[r2SCAN+rVV10] methyl-functionalized amorphous SiO2 (model of SiOCH) with 2.8 Si-CH3/nm² and 1.4 OH/nm², reaction O-H* + MoOF4 → O-MoOF3* + HF, 1.45 nm² of surface per supercell (remark: this method missed its lab check on barriers; one patch of a glass that a learned potential made; the slab may have a lower form): activation barrier (from the adsorbed state) = 0.85 eV, transition-state energy (relative to the separated reactants) = -0.06 eV
[RPBE//r2SCAN+rVV10] otherwise clean silicon (001)-(2×1) surface, reaction SiHCl2* → SiHCl* + Cl* (decomposition of an adsorbed fragment; the group's Cl moves to a surface Si atom that is three or more bonds from its site, and its Si atom bonds to a surface Si atom that is two bonds from its site) at the two atoms of one dimer (Si-SiHCl2 and Si-H), slab model with a 2.36 nm² lateral cell (remark: r2SCAN+rVV10 missed its lab check on barriers; a state with two lone dangling bonds may have a lower, spin-polarized form): activation barrier (from the start of the path) = 0.74 eV, reverse barrier = 1.17 eV, overall barrier (largest rise from any state to a later one) = 0.88 eV